Simulation summary

According to HSE06, a S atom occupying an O lattice site in ruthenia (RuO2) [Pa-3] (1 in every 32 substituted) (remark: doubtful: it includes the strain energy of another functional's geometry) has an energy of substitution of 2.16 eV.
According to r²SCAN+D3(BJ)-ATM, a Ru atom occupying a Zn lattice site in LN-type zinc metatitanate (1 in every 8 substituted) has an energy of substitution of 2.21 eV.
According to r2SCAN, a Na atom occupying a Zr lattice site (13-fold site) in Sn2CoZr6 [P-62m] (1 in every 18 substituted) has an energy of substitution of 1.86 eV.
According to PBEsol+D3, an In atom occupying a Pb lattice site in calcium hexafluoroplumbate(IV) (CaPbF6) [Fm-3m] (1 in every 4 substituted) (remark: doubtful: it includes the strain energy of another functional's geometry) has an energy of substitution of 0.94 eV.
According to PET-OMAD-S (machine-learned potential), Se substituting for Sb (site 1 of 3) in In8P5Sb3 [P1] (1 in 6) has an energy of substitution of -0.83 eV.
At the r2SCAN level, an As atom occupying a Ge lattice site (site 1 of 4) in Ni2YLaGe4 [C2] (1 in every 16 substituted) shows an energy of substitution of -0.26 eV.
According to HSE06, an In atom occupying a Ge lattice site in Ni5GeSi [P4/mmm] (1 in every 4 substituted) has an energy of substitution of 0.92 eV.
At the PET-OMat-S (machine-learned potential) level, a Sn atom occupying a Ga lattice site (site 2 of 2) in AlGa3P2Sb2 [Cmm2] (1 in every 12 substituted) shows an energy of substitution of 0.75 eV.
According to PBEsol, a Sb atom occupying a Bi lattice site in BiPtSe [P2_13] (1 in every 8 substituted) has an energy of substitution of -0.24 eV.
According to PET-OMat-S (machine-learned potential), a Ge atom occupying an As lattice site in AuSrAs [P6_3/mmc] (1 in every 8 substituted) has an energy of substitution of 0.78 eV.
According to HSE06, a Ni atom occupying an As lattice site (8-fold site) in niobium diarsenide (NbAs2) [C2/m] (1 in every 24 substituted) has an energy of substitution of 2.55 eV.
According to PBEsol, a Ge atom occupying an Al lattice site in AlZnAg2Te4 [I-4] (1 in every 4 substituted) has an energy of substitution of 0.63 eV.